Computed values

CrB-type nickel monoboride, strained +6.75% in shear between [100] and [010] | MACE-MPA-0 (machine-learned potential) | energy difference ΔE with respect to the unstrained lattice 13.95 meV/atom | shear stress τ 8.259 GPa
Ge2Si (space group I41/amd), +1% biaxial strain in the (110) plane | GGA-PBEsol | energy difference ΔE with respect to the unstrained lattice 1.857 meV/atom | average in-plane stress (σ$_{xx}$ + σ$_{yy}$)/2 (tensile > 0) 1.370 GPa
Sc3Sb2Se (space group Immm), -3.6% uniaxial strain along [100], other dimensions held | PET-OMAD-S (machine-learned potential) | energy difference ΔE with respect to the unstrained lattice 12.64 meV/atom | uniaxial stress (+ tensile, − compressive) -5.052 GPa
rhombohedral Sn$_{2}$Si$_{7}$C (space group R3m), (0001) in-plane biaxial strain of +1.5% | GFN1-xTB (tight binding) | energy difference ΔE with respect to the unstrained lattice 4.614 meV/atom | average in-plane stress (σ$_{xx}$ + σ$_{yy}$)/2 (tensile > 0) 2.355 GPa
chalcopyrite magnesium silicon nitride, +3% equibiaxial strain in (001), other strain components zero | vdW-DF2 | energy difference ΔE with respect to the unstrained lattice 21.44 meV/atom | average in-plane stress (σ$_{xx}$ + σ$_{yy}$)/2 (tensile > 0) 9.908 GPa
TlCoCl3 (space group P63/mmc), -2.4% biaxial strain in the (10-10) plane | r²SCAN (remark: doubtful: the cells may be in different spin or electronic states, so their differences needn't come from the stated change) | energy difference ΔE with respect to the unstrained lattice 2.796 meV/atom | average in-plane stress (σ$_{xx}$ + σ$_{yy}$)/2 (tensile > 0) -1.045 GPa
B20 cobalt monosilicide (space group P2$_{1}$3), -1.2% uniaxial deformation along [110] | PET-OMat-S (machine-learned potential) | energy difference ΔE with respect to the unstrained lattice 1.478 meV/atom | uniaxial stress (+ tensile, − compressive) -3.717 GPa
ZnPbP2 (space group I-42d), +1% biaxial strain in the (001) plane | PET-OMat-S+D3(BJ) (machine-learned potential) | energy difference ΔE with respect to the unstrained lattice 1.216 meV/atom | average in-plane stress (σ$_{xx}$ + σ$_{yy}$)/2 (tensile > 0) 0.818 GPa
orthorhombic Ag$_{2}$Pt$_{5}$Pd (space group Immm), -1.6% uniaxial deformation along [001] | PET-OMat-S (machine-learned potential) | energy difference ΔE with respect to the unstrained lattice 1.263 meV/atom | uniaxial stress (+ tensile, − compressive) -1.549 GPa
tetragonal AlScCu$_{2}$Se$_{4}$ (space group I$\bar{4}$2m), (001) in-plane biaxial strain of +1.5% | r²SCAN | energy difference ΔE with respect to the unstrained lattice 2.276 meV/atom | average in-plane stress (σ$_{xx}$ + σ$_{yy}$)/2 (tensile > 0) 1.059 GPa
rhombohedral AlCu$_{2}$Ba (space group R$\bar{3}$m), +1.5% uniaxial deformation along [0001] | PET-MAD-S 1.6 (machine-learned potential) | energy difference ΔE with respect to the unstrained lattice 1.033 meV/atom | uniaxial stress (+ tensile, − compressive) 1.036 GPa
Pt3Al (space group Pm-3m), +1.6% biaxial strain in the (110) plane | MEAM (force field) | energy difference ΔE with respect to the unstrained lattice 8.056 meV/atom | average in-plane stress (σ$_{xx}$ + σ$_{yy}$)/2 (tensile > 0) 5.510 GPa
cubic AlZnAgSc (space group F$\bar{4}$3m), +3% equibiaxial strain in (001), other strain components zero | MACE-MPA-0 (machine-learned potential) | energy difference ΔE with respect to the unstrained lattice 15.32 meV/atom | average in-plane stress (σ$_{xx}$ + σ$_{yy}$)/2 (tensile > 0) 4.396 GPa
rhombohedral ordered Cd$_{0.6}$Mg$_{0.4}$Se (space group R3m), strained +1.2% in shear between [1$\bar{1}$00] and [11$\bar{2}$0] | r²SCAN | energy difference ΔE with respect to the unstrained lattice 0.234 meV/atom | shear stress τ 0.225 GPa
r-boron nitride (space group R3m), (0001) in-plane biaxial strain of +0.75% | GFN1-xTB (tight binding) | energy difference ΔE with respect to the unstrained lattice 3.417 meV/atom | average in-plane stress (σ$_{xx}$ + σ$_{yy}$)/2 (tensile > 0) 7.755 GPa
HgCd4SeTe4 (space group R3m), -0.75% biaxial strain in the (0001) plane | SevenNet-l3i5 (machine-learned potential) | energy difference ΔE with respect to the unstrained lattice 0.814 meV/atom | average in-plane stress (σ$_{xx}$ + σ$_{yy}$)/2 (tensile > 0) -0.499 GPa
trigonal In$_{3}$Pd$_{2}$ (space group P$\bar{3}$m1), -2.4% equibiaxial strain in (0001), other strain components zero | optB86b-vdW (remark: doubtful: the k-mesh, or the interpolation on it, may be too coarse) | energy difference ΔE with respect to the unstrained lattice 17.37 meV/atom | average in-plane stress (σ$_{xx}$ + σ$_{yy}$)/2 (tensile > 0) -6.062 GPa
orthorhombic In$_{2}$ScYN$_{4}$ (space group Pmm2), -1% uniaxial deformation along [001] | PET-OMat-S+D3(BJ) (machine-learned potential) | energy difference ΔE with respect to the unstrained lattice 1.169 meV/atom | uniaxial stress (+ tensile, − compressive) -2.865 GPa
trigonal RbScGeCl₆ (space group P312, trigonal), (10-10) plane strained biaxially by -2.25% | MACE-MPA-0 (machine-learned potential) | energy difference ΔE with respect to the unstrained lattice 1.808 meV/atom | average in-plane stress (σ$_{xx}$ + σ$_{yy}$)/2 (tensile > 0) -0.398 GPa
orthorhombic GaAlBaSe$_{4}$ (space group Ama2), +1.5% uniaxial deformation along [001] | GGA-PBEsol | energy difference ΔE with respect to the unstrained lattice 1.361 meV/atom | uniaxial stress (+ tensile, − compressive) 1.042 GPa
cubic aluminum nitride (space group Fm$\bar{3}$m), (001) in-plane biaxial strain of -3.6% | r2SCAN+D3(BJ)-ATM | energy difference ΔE with respect to the unstrained lattice 40.19 meV/atom | average in-plane stress (σ$_{xx}$ + σ$_{yy}$)/2 (tensile > 0) -23.68 GPa
rhombohedral TaScMg$_{2}$O$_{6}$ (space group R3), (0001) in-plane biaxial strain of -0.75% | GGA-PBEsol | energy difference ΔE with respect to the unstrained lattice 1.354 meV/atom | average in-plane stress (σ$_{xx}$ + σ$_{yy}$)/2 (tensile > 0) -2.661 GPa
MgHg6Te7 (space group R3m), -1.6% uniaxial strain along [0001] | GGA-PBEsol | energy difference ΔE with respect to the unstrained lattice 1.335 meV/atom | uniaxial stress (+ tensile, − compressive) -0.783 GPa
SnTaNbO6 (space group Cm), +1% biaxial strain in the (001) plane | OFR2 | energy difference ΔE with respect to the unstrained lattice 1.702 meV/atom | average in-plane stress (σ$_{xx}$ + σ$_{yy}$)/2 (tensile > 0) 1.955 GPa
full-Heusler Fe$_{2}$MnSi, (110) in-plane biaxial strain of +1.6% | HSE (remark: doubtful) | energy difference ΔE with respect to the unstrained lattice -93.28 meV/atom | average in-plane stress (σ$_{xx}$ + σ$_{yy}$)/2 (tensile > 0) -6.361 GPa
InAl2P3 (space group I-4m2), +1% biaxial strain in the (001) plane | MS-B86bl | energy difference ΔE with respect to the unstrained lattice 1.620 meV/atom | average in-plane stress (σ$_{xx}$ + σ$_{yy}$)/2 (tensile > 0) 1.196 GPa
orthorhombic Pb$_{2}$CdS$_{3}$ (space group Immm), (001) in-plane biaxial strain of +0.8% | GGA-PBEsol | energy difference ΔE with respect to the unstrained lattice 1.056 meV/atom | average in-plane stress (σ$_{xx}$ + σ$_{yy}$)/2 (tensile > 0) 0.887 GPa
monoclinic Sb$_{4}$O$_{2}$S$_{2}$TeSe (space group Cm), +1% uniaxial deformation along [010] | r2SCAN+D3(BJ) | energy difference ΔE with respect to the unstrained lattice 0.711 meV/atom | uniaxial stress (+ tensile, − compressive) 0.962 GPa
HgTe (space group F-43m), -1.2% biaxial strain in the (001) plane | Stillinger-Weber (force field) | energy difference ΔE with respect to the unstrained lattice 1.490 meV/atom | average in-plane stress (σ$_{xx}$ + σ$_{yy}$)/2 (tensile > 0) -0.595 GPa
trigonal LaLi$_{2}$AgP$_{2}$ (space group P$\bar{3}$m1), +1.5% uniaxial deformation along [0001] | r2SCAN+SOC | energy difference ΔE with respect to the unstrained lattice 1.483 meV/atom | uniaxial stress (+ tensile, − compressive) 1.728 GPa
silicon-III, (001) in-plane biaxial strain of -3% | GAM | energy difference ΔE with respect to the unstrained lattice 22.64 meV/atom | average in-plane stress (σ$_{xx}$ + σ$_{yy}$)/2 (tensile > 0) -6.476 GPa
orthorhombic CN (space group Pnnm), (010) in-plane biaxial strain of -4.5% | PBEsol+D3 | energy difference ΔE with respect to the unstrained lattice 86.85 meV/atom | average in-plane stress (σ$_{xx}$ + σ$_{yy}$)/2 (tensile > 0) -52.57 GPa